Calculated properties

Within SevenNet-l3i5+D3(BJ) (machine-learned potential), InGa2AlSb4 [Aem2] is found to have a volume of 30 Å³ per atom. Mo2AlN [P6_3/mmc] (cell parameters taken from Mo2CrN) was studied in PBEsol, where its density of states within about 0.2 eV of the Fermi level equals 0.893 states/eV per atom. ordered HgS0.4Te0.6 [I-4m2] was studied in Stillinger-Weber (force field), where its elastic constant C44 equals 20.93 GPa, its Poisson's ratio (Hill average) equals 0.352, its longitudinal speed of sound in a polycrystal equals 2.983 km/s, its transverse speed of sound in a polycrystal equals 1.425 km/s and its elastic Debye temperature equals 153.6 K. SrMg2Hg2 [I4/mmm] ((100) biaxial strain, ε = +0.8%) was studied in r2SCAN, where its density of states within about 0.2 eV of the Fermi level equals 0.525 states/eV per atom. Within MACE-MPA-0 (machine-learned potential), Zr3Ni4Si3Ge [Imm2] (-3% (001) biaxial strain, out-of-plane dimension fixed) is found to have an energy relative to the unstrained cell of 34.96 meV/atom and a mean in-plane stress, positive in tension of -13.73 GPa. Sn4SiCGe4 [P1] was studied in optPBE-vdW, where its energy of formation equals 0.2 eV per atom. W3As4 [I4/mmm] was studied in PET-OMAD-S (machine-learned potential) (remark: without LO-TO splitting), where its top optical phonon equals 257 cm⁻¹. M-type lutetium tantalate [C2/c] ((001) biaxial strain, ε = +0.5%) was studied in PBEsol, where its mean electron mass equals 1.53 electron masses. PdHF6 [C2/m] was studied in rev-vdW-DF2, where its volume equals 12 Å³ per atom. In4SSe3Te2 [R3m] (on the lattice of Sb4SSe3Te2) was studied in vdW-DF-cx, where its density of states within about 0.2 eV of the Fermi level equals 0.210 states/eV per atom. Within MACE-MPA-0 (machine-learned potential), Ca4AsSe2Cl [I4/mmm] is found to have a volume of 27 Å³ per atom. Mn5Si2Al [I4/mmm] was studied in MACE-MPA-0 (machine-learned potential), where its shear modulus (Hill average) equals 74.39 GPa, its Young's modulus (Hill average) equals 190.1 GPa, its elastic constant C11 equals 268.1 GPa, its elastic constant C12 equals 42.95 GPa, its elastic constant C13 equals 114.5 GPa and its elastic constant C33 equals 203.3 GPa.